crystal & space group & method & result \\
\hline
BaSr$_2$Mg$_2$ & P4/mbm & r2SCAN meta-GGA & field gradient Vzz (Ba) 1.32 ×10²¹ V/m²; field gradient's asymmetry (Ba) 0.00; quadrupole coupling size (Ba) 7.50 MHz; highest NQR line (Ba) 3.75 MHz; field gradient Vzz (Sr) 2.58 ×10²¹ V/m²; field gradient's asymmetry (Sr) 0.78 \\
AcAg$_2$F$_6$ & C2/m & r2SCAN meta-GGA & nearest neighbours (Ag–F) 2.14 Å; nearest neighbours (Ac–F) 2.59 Å \\
MgGaRhO4 & P4122 & r2SCAN meta-GGA & electron mass (in the ab plane) 0.61 m_e; electron mass (along c) 6.0 m_e \\
tantalum(IV) selenide & Fmm2 & r2SCAN+rVV10 & hole mass (along a) 0.76 m_e; hole mass (along c) 2.1 m_e; hole mass (along b) 2.5 m_e \\